Calculated properties

At the r2SCAN level, a Zn atom (bonded to 4 O at 1.93 to 2.05 Å) in gallium zinc oxide (amorphous, 1 Ga per 5 Zn) (pristine, quenched model 4) (remark: such values missed their lab check; a learned potential made the glass) shows a ⁶⁷Zn quadrupolar coupling constant C_Q of 16.0 MHz and a quadrupole asymmetry parameter η of 0.70.
At the r2SCAN level, a Zn atom (bonded to 4 O; 2.88 Å from the defect) at an O vacancy holding one H (charge -1; as H on metal; the missing O was bonded to 2 In, 1 Ga and 1 Zn; nearest metals Ga at 1.6 Å, In at 2.1 Å, In at 2.2 Å, Zn at 2.9 Å and Zn at 3.0 Å) in In-Ga-Zn oxide (amorphous, 3:2:1 metal atomic ratio) (remark: such values missed their lab check; a learned potential made the glass; it may ionize in a larger cell; metals trap two of the electrons, and in HSE06 such forms are almost never as stable as charge +1) shows a ⁶⁷Zn quadrupolar coupling constant C_Q of -15.2 MHz and a quadrupole asymmetry parameter η of 0.60.
At the r2SCAN level, a Zn atom (bonded to 4 O; 3.77 Å from the defect) at interstitial H (charge -1; as H on metal; nearest metals Zn at 1.7 Å, Zn at 1.7 Å, Zn at 2.1 Å, Zn at 2.6 Å and In at 3.1 Å) in amorphous In-Zn oxide (In:Zn = 1:5) (remark: such values missed their lab check; a learned potential made the glass; usually not the lowest form at this charge) shows a ⁶⁷Zn quadrupolar coupling constant C_Q of 22.3 MHz and a quadrupole asymmetry parameter η of 0.54.
According to HSE06 on r²SCAN geometries, a Zn atom (bonded to 4 O; 2.52 Å from the defect) at an O vacancy holding one H (charge -1; as H on metal; the missing O was bonded to 2 Ga and 1 Zn; nearest metals Ga at 1.5 Å, Ga at 1.7 Å, Zn at 2.1 Å, Zn at 3.2 Å and Zn at 3.4 Å) in In-Ga-Zn oxide (amorphous, 1:1:2 metal atomic ratio) (remark: such values missed their lab check; a learned potential made the glass; metals trap two of the electrons, and in HSE06 such forms are almost never as stable as charge +1; the sign means little, as η is near 1) has a ⁶⁷Zn quadrupolar coupling constant C_Q of 15.5 MHz.